DFT results

According to r2SCAN, SiC2 in Pna21 has a conduction-band density of states effective mass of 1.59 m_e, a valence-band DOS effective mass of 0.55 m_e, a minimum CB to CB+1 separation ΔE_min around the CBM of 0.18 eV, an effective electron mass mn* in the direction of lowest mass of 0.58 m_e, a largest principal value of the conduction-band effective mass tensor of 0.71 m_e and an abs(Ec↑ − Ec↓) of 0.00 eV.
At the r2SCAN+rVV10 level, PbCaS2 in P4/mmm shows a volume of 25 Å³ per atom.
According to r2SCAN+rVV10, RhPdTe3 in P63mc has a calculated bandgap of 0.0 eV.
According to r2SCAN, InMn2N in Cmcm has a ΔEf of -0.3 eV per atom.
According to r2SCAN, the (211) surface of Li2Cu8Mg2As4S13 in I222 (remark: may be polar) has a surface energy γ of 0.5 J/m2.
According to r2SCAN, SnMn2O6 in P-31m has an incompressibility of 230 GPa.
At the r2SCAN, at 300 K with vibrations level, Sn3ZnZr5 in P63/mcm shows a phonon-corrected volume V at 300 K from the r2SCAN meta-GGA of 21.51 Å³ per atom.
At the r2SCAN level, WAlO4F in C2/c shows a ΔEf of -2.8 eV per atom.